Computed values

Calculations on Ca₃Cd₂Sb₄ (C2/m) with r2SCAN+SOC yield a density of states within about 0.2 eV of the Fermi level of 0.158 states/eV per atom.
Calculations on AlVO₄ (Cmcm) with PET-OMAD-S (machine-learned potential) yield a volume of 11 Å³/atom.